First-principles data

| Compound | Space group | Theory | Remark | Result |
|---|---|---|---|---|
| AlLa2Y | I-4m2 | HSE06 | doubtful: the average over energy may be far from the value at the Fermi level itself, and can even change the other way | density of states N(E) averaged over approximately E_F ± 0.2 eV 1.097 states/eV per atom |
| Ni2In3 | P-3m1 | r2SCAN+rVV10 | - | density of states N(E) averaged over approximately E_F ± 0.2 eV 0.310 states/eV per atom |
| HfRu2P2 | I4/mmm | PBEsol | - | density of states N(E) averaged over approximately E_F ± 0.2 eV 0.345 states/eV per atom; VRH shear modulus G 94.61 GPa; Young's modulus (Voigt–Reuss–Hill average) 250.5 GPa; single-crystal elastic constant C11 383.6 GPa; single-crystal elastic constant C12 148.0 GPa; single-crystal elastic constant C13 163.8 GPa |
| Mg6AlIn | P4/mmm | r2SCAN | - | density of states N(E) averaged over approximately E_F ± 0.2 eV 0.400 states/eV per atom |